Calculated properties

Compound	Space group	Case	Theory	Result
Ba4Mg3Cd	Im-3m	-	HSE06	average volume per atom 41.5 Å^3/atom
Cd3HgSe2Te2	Amm2	neutral O interstitial, 32-atom cell, from the pure elements	PBEsol	E$_{form}$ -0.25 eV
monoclinic Ag$_4$SiGeTe$_6$	Cm	-	PBEsol	mixing enthalpy with respect to Imm2 Ag$_2$GeTe$_3$ and Imm2 Ag$_2$SiTe$_3$ -1.332 meV atom⁻¹
CdHgS2	I-42d	(110) surface, 8.3 Å film	HSE06	ionization energy 6.34 eV
Mg2Zn3Al2	-	(010) film, about 10 Å thick (on the ordered crystal's own axes)	PBEsol	lattice parameter along the a axis 6.310 angstrom; unit-cell parameter b 9.149 angstrom; mean NN distance 2.752 angstrom; thickness between the outermost atoms 8.719 angstrom
trigonal Zr$_2$O	P$\bar{3}$1m	neutral missing zirconium atom, calculated in a cell of 27 atoms	HISS	density of states within about 0.4 eV of the Fermi energy 0.390 states/eV per atom
rhombohedral CrIn$_2$ScO$_6$	R3	chromium-site magnesium, 1/4 substitution	r2SCAN	net μ$_{spin}$ per cell 8 Bohr magnetons; maximum atom-resolved spin moment 2.344 Bohr magnetons
monoclinic Pt$_4$Pd$_4$Rh	Cm	-	r²SCAN+SOC	density of states within about 0.4 eV of the Fermi energy 1.512 states/eV per atom; mixing enthalpy with respect to I4/mmm RhPt$_8$ and I4/mmm RhPd$_8$ -30.25 meV atom⁻¹